Q: What does HSE06-D3(BJ)//r2SCAN+rVV10 give for the etch step (*Si)2(*SiH)Si• + SF4(g) → (*Si)2(*SiH)SiF + SF3(g) (the dangling bond taking F from SF4) on silicon (100) surface in the 2×1 reconstruction with one hydrogen atom at each end of every dimer (1.18 nm² cell) (remark: not checked against measurements; a structure isn't fully relaxed)?
A: The reaction energy (from the separated reactants to the separated products) is -1.65 eV.

Task: estimate the ωB97M-V//r2SCAN+rVV10 result for MoO2Cl2 over fluorinated c-In2O3(111) (bixbyite, 10.1 F per nm²) (coverage 0.56 per nm², reacted: MoO2FCl2 (with F from the surface, on F and In)) (remark: not checked against measurements; one of several forms of this termination; other products may be lower).
Answer: reactive adsorption energy from the gas (negative if exothermic) -1.71 eV